## trigonal ordered K0.5Rb0.5AlGeO4 (P3), under biaxial strain of +3% in the (0001) plane, other dimensions fixed
DFT (r2SCAN) results
energy relative to the unstrained cell: 9.628 meV/atom
mean in-plane stress, positive in tension: 3.363 GPa

## InGaAlN3 (Cm), +3% uniaxial strain along [100]
SevenNet-0 (machine-learned potential) results
energy relative to the unstrained cell: 7.214 meV/atom
uniaxial stress, positive in tension: 6.066 GPa

## rhombohedral ordered RuGe0.25Si0.75 (R3), +0.75% strain applied along the [0001] axis
MACE-MPA-0 (machine-learned potential) results
energy relative to the unstrained cell: 0.740 meV/atom
uniaxial stress, positive in tension: 2.305 GPa

## trigonal ordered W0.5Mo0.5S0.5Se1.5 (P3m1), under biaxial strain of +2% in the (0001) plane, other dimensions fixed
CHGNet 0.3.0+D3(BJ) (machine-learned potential) results
energy relative to the unstrained cell: 11.56 meV/atom
mean in-plane stress, positive in tension: 4.534 GPa

## trigonal ordered GaSe0.875S0.125 (P3m1), +1% biaxial strain parallel to (0001)
PBE+D3(BJ) results
energy relative to the unstrained cell: 1.458 meV/atom
mean in-plane stress, positive in tension: 1.076 GPa

## trigonal AlIn2Cu3O6 (P-3m1), -1% biaxial strain parallel to (10-10)
SevenNet-l3i5 (machine-learned potential) results
energy relative to the unstrained cell: 2.254 meV/atom
mean in-plane stress, positive in tension: -2.834 GPa

## Zn5S2Se3 (I-4m2), +1% biaxial strain in the (100) plane
PET-OMAD-S (machine-learned potential) results
energy relative to the unstrained cell: 1.659 meV/atom
mean in-plane stress, positive in tension: 1.252 GPa

## monoclinic VMnNP (Cc), under biaxial strain of +1.6% in the (001) plane, other dimensions fixed
DFT (PBEsol) results
remark: doubtful
energy relative to the unstrained cell: 6.332 meV/atom

## AuBr (gold monobromide), 2D form, uniaxial strain of +3% in the sheet plane, transverse to the shortest primitive vector
PET-MAD-S 1.6 (machine-learned potential) results
energy relative to the unstrained cell: 0.978 meV/atom
uniaxial stress, positive in tension: 0.170 N/m

## monoclinic ordered Ge0.75Si0.25O2 (P2), +0.5% biaxial strain parallel to (001)
PET-OMat-S (machine-learned potential) results
energy relative to the unstrained cell: 0.612 meV/atom
mean in-plane stress, positive in tension: 2.123 GPa

## trigonal Lu2YF9 (P-3m1), +2% strain applied along the [11-20] axis
DFT (PBEsol) results
energy relative to the unstrained cell: 1.734 meV/atom
uniaxial stress, positive in tension: 2.543 GPa

## TaNbS2Se2, sheet, +2% uniaxial strain along a shortest lattice vector, other dimensions held
PET-OMat-S (machine-learned potential) results
energy relative to the unstrained cell: 3.515 meV/atom
uniaxial stress, positive in tension: 1.589 N/m

## monoclinic Zn2CdO3 (Cm), +2% strain applied along the [010] axis
PET-OMat-S (machine-learned potential) results
energy relative to the unstrained cell: 1.592 meV/atom
uniaxial stress, positive in tension: 1.810 GPa

## orthorhombic ordered Sc0.25In0.5Ga0.25N (Cmmm), +1.5% strain applied along the [001] axis
PET-OMat-S (machine-learned potential) results
energy relative to the unstrained cell: 1.490 meV/atom
uniaxial stress, positive in tension: 2.625 GPa

## trigonal ordered Ga0.5Al0.5P (P3m1), +0.8% strain applied along the [0001] axis
PET-MAD-S 1.6 (machine-learned potential) results
energy relative to the unstrained cell: 0.644 meV/atom
uniaxial stress, positive in tension: 1.293 GPa

## Hf3Zr2N5 (I4/mmm), +4.5% shear strain between [100] and [001]
MACE-MPA-0 (machine-learned potential) results
energy relative to the unstrained cell: 7.845 meV/atom
shear stress: 4.748 GPa

## tetragonal Sc2YN3 (P4/mmm), -1.5% biaxial strain parallel to (100)
DFT (PBEsol) results
energy relative to the unstrained cell: 8.250 meV/atom
mean in-plane stress, positive in tension: -6.926 GPa

## pyrochlore La2Ti2O7 (Fd-3m), +1% biaxial strain in the (001) plane
DFT (PBEsol) results
energy relative to the unstrained cell: 2.403 meV/atom
mean in-plane stress, positive in tension: 3.066 GPa

## cubic ordered Rb0.5K0.5CaF3 (Fm-3m), +3% strain applied along the [001] axis
WC results
energy relative to the unstrained cell: 5.314 meV/atom
uniaxial stress, positive in tension: 3.151 GPa

## cubic ordered Al0.75In0.25P (P-43m), +1% biaxial strain parallel to (001)
SevenNet-l3i5 (machine-learned potential) results
energy relative to the unstrained cell: 1.451 meV/atom
mean in-plane stress, positive in tension: 1.040 GPa

## tetragonal ordered Ni3Ge0.5Si0.5 (P4/mmm), -2% strain applied along the [001] axis
DFT (PBE) results
energy relative to the unstrained cell: 2.499 meV/atom
uniaxial stress, positive in tension: -3.635 GPa

## monoclinic ordered In0.75Al0.25P0.5As0.5 (Cm), +4.5% biaxial strain parallel to (100)
DFT (LDA) results
energy relative to the unstrained cell: 41.31 meV/atom
mean in-plane stress, positive in tension: 5.534 GPa

## trigonal AlBN2 (P3m1), under biaxial strain of -3.6% in the (0001) plane, other dimensions fixed
DFT (LDA) results
energy relative to the unstrained cell: 45.31 meV/atom
mean in-plane stress, positive in tension: -27.24 GPa

## rhombohedral BiSb3S2Te4 (R3m), -1.2% biaxial strain parallel to (001)
PET-OMat-S+D3(BJ) (machine-learned potential) results
energy relative to the unstrained cell: 1.559 meV/atom
mean in-plane stress, positive in tension: -0.692 GPa

## brucite MgH2O2 (P-3m1), under +4.5% shear between [0001] and [1-100]
MACE-MPA-0+D3(BJ) (machine-learned potential) results
energy relative to the unstrained cell: 1.501 meV/atom
shear stress: 1.228 GPa

## orthorhombic Sn2Co2CuAg3 (Amm2), -1.5% strain applied along the [100] axis
CHGNet 0.3.0 (machine-learned potential) results
energy relative to the unstrained cell: 0.988 meV/atom
uniaxial stress, positive in tension: -1.291 GPa

## tetragonal PtSi4 (P4/nbm), under uniaxial strain of -4.5% in the [100] direction, other dimensions fixed
DFT (PBE) results
remark: doubtful
energy relative to the unstrained cell: 20.39 meV/atom

## monoclinic MoSnCu6S8 (Pm), +1% biaxial strain parallel to (001)
PET-MAD-S 1.6 (machine-learned potential) results
energy relative to the unstrained cell: 1.379 meV/atom
mean in-plane stress, positive in tension: 1.172 GPa

## monoclinic NiCoGeSi (Pm), +2% strain applied along the [001] axis
MACE-MPA-0 (machine-learned potential) results
energy relative to the unstrained cell: 1.545 meV/atom
uniaxial stress, positive in tension: 2.041 GPa

## VO2(B) (C2/m), +5.4% shear strain between [010] and [001]
PET-OMat-S (machine-learned potential) results
energy relative to the unstrained cell: 4.956 meV/atom
shear stress: 2.672 GPa

## tetragonal potassium hexachlorostannate(IV) (P4/mnc), +1.2% biaxial strain parallel to (001)
PET-OMAD-S (machine-learned potential) results
energy relative to the unstrained cell: 0.399 meV/atom
mean in-plane stress, positive in tension: 0.187 GPa

## rhombohedral Cr3TiO6 (R3), under +3% shear between [1-100] and [0001]
PET-OMat-S (machine-learned potential) results
energy relative to the unstrained cell: 2.852 meV/atom
shear stress: 2.927 GPa